Computed values

With r²SCAN+rVV10, we obtain for a Hf atom (bonded to 4 Cl, and to 2 O of the surface) of intact adsorbed HfCl4 on α-cristobalite SiO2(101) with 4.9 OCH3 per nm² (coverage 0.61 per nm²) a shortest bond length Hf-Cl of 2.33 Å, a longest bond length Hf-Cl of 2.40 Å, a shortest bond length Hf-O (to the surface) of 2.28 Å, a longest bond length Hf-O (to the surface) of 2.51 Å and a height above the adsorbate-free surface's top heavy atom of 0.3 Å.